Simulation summary

HfV2C2 (space group R-3m), +1.5% uniaxial strain along [11-20] / DFT-PBEsol / N(E) within ~0.2 eV of E_F: 0.448 states/eV per atom / energy relative to the unstrained structure: 2.789 meV per atom / uniaxial stress (tension positive): 5.234 GPa
fcc Al, strained +3.38% in shear between [001] and [110] / r²SCAN+D4 / N(E) within ~0.2 eV of E_F: 0.344 states/eV per atom / avg. Fermi velocity v_F: 15.40 10⁵ m/s / energy relative to the unstrained structure: 3.161 meV per atom / shearing stress: 2.312 GPa